NaCrN2 (I-42d, No. 122) was studied in DFT (PBE) (remark: doubtful), where its degree of spin polarisation around E_F equals 45.37 %.
A neutral Mg vacancy in Mg2PtAg (P4/mmm, No. 123) (32-atom cell, μ_i = μ_i(pure element)) was studied in MACE-MPA-0 (machine-learned potential), where its E_form equals 1.91 eV.
An Al dopant on a Si site (site 2 of 3) in Ge3Si3C2 (P3m1, No. 156) (sublattice concentration 1/12) was studied in DFT (PBEsol), where its substitution energy equals -1.41 eV.
TiCrC2 (R-3m, No. 166) was studied in DFT (PBEsol), where its DOS within ~0.4 eV of E_F equals 0.582 states/eV per atom.
A (111) slab of fcc cobalt (8.1 Å slab) was studied in revPBE, where its total magnetic moment per atom equals 1.72 μB per atom.
Within DFT (PBE), a (11-20) film of ScAlN2 (t_film ≈ 9 Å, surface ∥ parent {110}_cubic, outermost Al → Ga) is found to have a theoretical E_gap of 0.96 eV.
Within DFT (PBEsol), a neutral Mg vacancy (site 3 of 3) in Mg5ZnO6 (C2/m, No. 12) (24 atoms per supercell) is found to have a M_tot per cell of 2 μB and a maximum local spin moment of 0.220 μB.
The neutral H interstitial in Mg3ZnO4 (Pm-3m, No. 221) (32 atoms per supercell) was studied in mBJ, where its maximum local spin moment equals 0.264 μB.
Within DFT (PBEsol), a neutral Hf vacancy (next to 1 S, 3 Se and 2 Te) in a sheet of Hf3S2Se2Te2 (27-atom cell, μ_i = μ_i(pure element)) is found to have an E_form of 5.69 eV.
A (11-20) slab of α-titanium (4.3 Å slab) was studied in DFT (PBEsol), where its DOS within ~0.2 eV of E_F equals 1.863 states/eV per atom.
tetragonal ZrOS (P4/nmm) was studied in DFT (PBE), where its theoretical largest spacing between adjacent energy levels near the Fermi level equals 0.866 eV and its theoretical HOMO-LUMO gap equals 0.866 eV.
Within DFT (PBEsol), a (110) slab of NiMg (Pm-3m, No. 221) (8.5 Å slab) is found to have a mean NN distance of 2.558 Å, a distance between the top and bottom atomic planes of the slab of 6.992 Å and a min. internuclear distance of 2.507 Å.
Within DFT (PBEsol), a neutral O vacancy in spinel GeFe2O4 (28-atom cell, μ_i = μ_i(pure element)) is found to have an E_form of 2.88 eV.
Within DFT (PBEsol), CdSnSbBi (R3m, No. 160) is found to have a DOS within ~0.4 eV of E_F of 0.209 states/eV per atom.
The (11-20) surface of CuPt-ordered InAlP2 (R3m) (6.0 Å film) was studied in PBE0@PBE, where its theoretical E_gap equals 1.88 eV. Measurements on Al0.5In0.5P (alloy, F-43m) find a smallest direct gap of 2.61 eV (film, 6e+17 carriers per cm³, p-type cladding layer in laser structure, photoreflectance).
A neutral Ga-on-P antisite in GaAlPN (Pmm2, No. 25) (32-atom cell, μ_i = μ_i(pure element)) was studied in RPBE (remark: doubtful: it includes the strain energy of another functional's geometry), where its E_form equals 2.62 eV.